Task: estimate the r²SCAN+rVV10 result for a freestanding ZrO2 membrane with (101) faces and 6 cation layers, derived from the polar oIII polymorph (Pca2_1) (Ps along c, 1×2 surface mesh, O²⁻ added to and removed from the positive and negative faces respectively, 1 each per 74 Å² cell) (remark: not checked against measurements; the bare film is only metastable).
Answer: energy of the modified slab minus that of the bare slab, per pair of charges added to the faces -1.057 eV and shift in bulk-based ionization potential from the bare-slab value (averaged over both surfaces) 0.14 eV

Q: What does HSE06 on r²SCAN+rVV10 geometries give for a free-standing (100) slab of antipolar orthorhombic (Pbca) HfO2 with 6 cation layers (reference cell for hkl: 10.0 × 5.2 × 5.0 Å, adsorbate loading per face: 2 H2O per 26 Å²) (remark: the same calculation in r2SCAN+rVV10 missed its lab check; the bare film is only metastable)?
A: The [E(slab + n H2O) − E(bare slab) − n E(H2O)]/n is -1.631 eV.